{"compound": "CuBe2BS4", "space_group": "I-42m", "system": "carriers: electrons", "method": "PBEsol, with HSE06's band energies", "acoustic phonon contribution to electron resistivity (to the nearest 5%) [%]": 15, "DOS effective mass m*d of electrons with HSE06 band energies [mₑ]": 0.47}
{"compound": "chalcopyrite ZnGeN2", "system": "carriers: electrons", "method": "PBEsol, with HSE06's band energies", "acoustic phonon contribution to electron resistivity (to the nearest 5%) [%]": 5, "DOS effective mass m*d of electrons with HSE06 band energies [mₑ]": 0.21}
{"compound": "AgI-IV", "system": "carriers: both", "method": "PBEsol, with HSE06's band energies", "acoustic phonon contribution to electron resistivity (to the nearest 5%) [%]": 0.00, "DOS effective mass m*d of electrons with HSE06 band energies [mₑ]": 0.24, "hole mobility μh along the most favorable axis, calculated with full matrix elements [cm²/Vs]": 47, "μh ⊥ c (tetragonal, trigonal or hexagonal) [cm²/Vs]": 47, "hole mobility μh along the tetragonal, trigonal or hexagonal c axis [cm²/Vs]": 44, "hole mobility weighted by the density-of-states effective mass to the power 3/2 [cm²/Vs]": 14}
{"compound": "α-Ga2O3", "space_group": "R-3c", "system": "carriers: electrons", "method": "PBEsol, with HSE06's band energies", "acoustic phonon contribution to electron resistivity (to the nearest 5%) [%]": 5, "DOS effective mass m*d of electrons with HSE06 band energies [mₑ]": 0.26}
{"compound": "CuCdZnAlTe4", "space_group": "I-4", "method": "PBEsol, with HSE06's band energies", "acoustic phonon contribution to electron resistivity (to the nearest 5%) [%]": 5, "electron momentum relaxation time [fs]": 110, "μn from full matrix elements, maximum over axes [cm²/Vs]": 1400, "magnitude of the thermoelectric power α for electron doping of 10¹⁸ cm⁻³ within that model [uV/K]": 210, "DOS effective mass m*d of electrons with HSE06 band energies [mₑ]": 0.13, "ab-plane electron mobility μe for tetragonal, trigonal or hexagonal symmetry [cm²/Vs]": 1400}
{"compound": "ZnBeS2", "space_group": "I-42d", "system": "carriers: both", "method": "PBEsol, with HSE06's band energies", "acoustic phonon contribution to electron resistivity (to the nearest 5%) [%]": 10, "DOS effective mass m*d of electrons with HSE06 band energies [mₑ]": 0.41, "hole mobility μh along the most favorable axis, calculated with full matrix elements [cm²/Vs]": 59, "μh ⊥ c (tetragonal, trigonal or hexagonal) [cm²/Vs]": 56, "hole mobility μh along the tetragonal, trigonal or hexagonal c axis [cm²/Vs]": 59, "hole mobility weighted by the density-of-states effective mass to the power 3/2 [cm²/Vs]": 74}
{"compound": "AlBP2", "space_group": "I-42d", "system": "carriers: electrons", "method": "PBEsol, with HSE06's band energies", "acoustic phonon contribution to electron resistivity (to the nearest 5%) [%]": 25, "DOS effective mass m*d of electrons with HSE06 band energies [mₑ]": 0.36, "electron valley factor": 1.1}
{"compound": "CuBS2", "space_group": "I-42d", "system": "carriers: both", "method": "PBEsol, with HSE06's band energies", "acoustic phonon contribution to electron resistivity (to the nearest 5%) [%]": 30, "DOS effective mass m*d of electrons with HSE06 band energies [mₑ]": 0.43, "hole mobility μh along the most favorable axis, calculated with full matrix elements [cm²/Vs]": 510, "μh ⊥ c (tetragonal, trigonal or hexagonal) [cm²/Vs]": 390, "hole mobility μh along the tetragonal, trigonal or hexagonal c axis [cm²/Vs]": 510, "hole mobility weighted by the density-of-states effective mass to the power 3/2 [cm²/Vs]": 290}
{"compound": "Sr4SnO6", "space_group": "R-3c", "method": "PBEsol, with HSE06's band energies", "acoustic phonon contribution to electron resistivity (to the nearest 5%) [%]": 0.00, "electron momentum relaxation time [fs]": 17, "μn from full matrix elements, maximum over axes [cm²/Vs]": 91, "magnitude of the thermoelectric power α for electron doping of 10¹⁸ cm⁻³ within that model [uV/K]": 310, "DOS effective mass m*d of electrons with HSE06 band energies [mₑ]": 0.36, "ab-plane electron mobility μe for tetragonal, trigonal or hexagonal symmetry [cm²/Vs]": 79}
{"compound": "Cs3NdSb2O6", "space_group": "P-3m1", "method": "PBEsol, with HSE06's band energies", "acoustic phonon contribution to electron resistivity (to the nearest 5%) [%]": 10, "electron momentum relaxation time [fs]": 2, "μn from full matrix elements, maximum over axes [cm²/Vs]": 4, "magnitude of the thermoelectric power α for electron doping of 10¹⁸ cm⁻³ within that model [uV/K]": 650, "DOS effective mass m*d of electrons with HSE06 band energies [mₑ]": 4.64, "ab-plane electron mobility μe for tetragonal, trigonal or hexagonal symmetry [cm²/Vs]": 4}
{"compound": "BaAg2O2", "space_group": "I41/amd", "system": "carriers: electrons", "method": "PBEsol, with HSE06's band energies", "acoustic phonon contribution to electron resistivity (to the nearest 5%) [%]": 0.00, "DOS effective mass m*d of electrons with HSE06 band energies [mₑ]": 1.32}
{"compound": "BeCdSn2P4", "space_group": "I-4", "method": "PBEsol, with HSE06's band energies", "acoustic phonon contribution to electron resistivity (to the nearest 5%) [%]": 0.00, "electron momentum relaxation time [fs]": 100, "μn from full matrix elements, maximum over axes [cm²/Vs]": 760, "magnitude of the thermoelectric power α for electron doping of 10¹⁸ cm⁻³ within that model [uV/K]": 360, "DOS effective mass m*d of electrons with HSE06 band energies [mₑ]": 0.50, "ab-plane electron mobility μe for tetragonal, trigonal or hexagonal symmetry [cm²/Vs]": 760}